When a Ti interstitial in diamond cubic Si is calculated with r2SCAN meta-GGA (remark: may be far off, from a poor partition), the Bader charge on Ti for defect charge state q = +2 is 1.21 e and the Bader charge on Ti for defect charge state q = +1 is 1.12 e.
We ran r2SCAN+rVV10 on a top Ti atom (originally bonded to 4 O and 2 F) carrying 2 hfac (the surface has 2 F fewer) on anatase TiO2(101) covered with 10.3 F per nm² (1.16 nm² slab cell) (remark: a state may be metastable; crowded by its periodic images) and found that its Bader charge q of the titanium atom is 2.31 e, its sum of the Bader charges of the ligands is -1.22 e, its distance the Ti atom is displaced outwards is 1.95 Å, its minimum bond length of the Ti atom to the surface is 1.73 Å and its remaining surface coordination of the Ti atom, ligands excluded is 2.
When a Ti interstitial in α-Si3N4 is calculated with r2SCAN meta-GGA (remark: this charge state isn't settled), the Bader charge on Ti for defect charge state q = +3 is 1.88 e, the Bader charge on Ti for defect charge state q = +2 is 1.50 e, the Bader charge on Ti for defect charge state q = +1 is 1.12 e, the Bader charge on Ti for defect charge state q = 0 is 0.86 e and the Bader charge on Ti for defect charge state q = -3 is 1.06 e.
We ran r2SCAN meta-GGA on a Ti interstitial in ZrO2 [Pca2_1] and found that its Bader charge on Ti for defect charge state q = +4 is 2.25 e, its Bader charge on Ti for defect charge state q = +3 is 1.97 e, its Bader charge on Ti for defect charge state q = +2 is 1.68 e, its Bader charge on Ti for defect charge state q = +1 is 1.48 e and its Bader charge on Ti for defect charge state q = 0 is 1.26 e.
We ran r2SCAN meta-GGA on a Ti interstitial in WO3 [P2_1/c] and found that its Bader charge on Ti for defect charge state q = +4 is 2.35 e.
When a Ti interstitial in alpha-GeTe [R3m] is calculated with r2SCAN+rVV10 (remark: this charge state isn't settled), the Bader charge on Ti for defect charge state q = +2 is 1.27 e and the Bader charge on Ti for defect charge state q = +1 is 1.26 e.
We ran r2SCAN meta-GGA on a Ti interstitial in ZnInGaO4 [R3m] (remark: the guest may have taken a host atom's site) and found that its Bader charge on Ti for defect charge state q = +4 is 2.27 e.
We ran r2SCAN+rVV10 on a Ti interstitial in zinc-blende GaSb [F-43m] and found that its Bader charge on Ti for defect charge state q = +2 is 1.19 e and its Bader charge on Ti for defect charge state q = +1 is 1.05 e.
When a Ti interstitial in GeSi3 [P-4m2] (ordered alloy) is calculated with r2SCAN meta-GGA (remark: may be far off, from a poor partition), the Bader charge on Ti for defect charge state q = +2 is 1.21 e, the Bader charge on Ti for defect charge state q = +1 is 1.12 e and the Bader charge on Ti for defect charge state q = 0 is 1.08 e.
We ran HSE06 hybrid DFT on Ti on Mo's site beside an adatom of H in free-standing monolayer 2H-MoTe2 (remark: the same atoms are lower as another defect; such sites, shapes and spins missed their lab check) and found that its Bader charge of Ti for the defect in charge state 0 is 1.42 e, its separation between the H atom and its closest neighbour, Ti, for q = 0 is 1.84 Å, its Bader charge of H for the defect in charge state 0 is -0.27 e, its total spin magnetization for charge state -1 is 0.0 μB, its separation between the Ti atom and its closest neighbour, H, for q = -1 is 1.84 Å and its Bader charge of Ti for the defect in charge state -1 is 1.42 e.
We ran r2SCAN meta-GGA on Ti on Sc's site in ScAl7N8 [Cm] (an ordered alloy) and found that its Bader charge on Ti for defect charge state q = +1 is 2.05 e, its Bader charge on Ti for defect charge state q = 0 is 1.79 e and its Bader charge on Ti for defect charge state q = -1 is 1.48 e.